First-principles data

| compound | symmetry | method | isotropic shear modulus μ (Hill approximation) [GPa] | VRH Young's modulus [GPa] | isotropic Poisson ratio (VRH) | longitudinal sound velocity v_l (polycrystalline) [km s⁻¹] | transverse sound velocity v_t of the polycrystalline aggregate [km s⁻¹] | elastic Debye temperature θ_D [K] |
|---|---|---|---|---|---|---|---|---|
| Hg5Se2Te3 | #8 | SevenNet-0 (machine-learned potential) | 8.05 | 22.43 | 0.394 | 2.490 | 1.041 | 107.7 |